{"compound": "MoF6/Mo(111)", "method": "rev-vdW-DF2", "minimum bond length from adsorbed-species fluorine to surface molybdenum [Å]": 2.08, "length of the longest Mo-F bond within the adsorbed species [Å]": 2.08}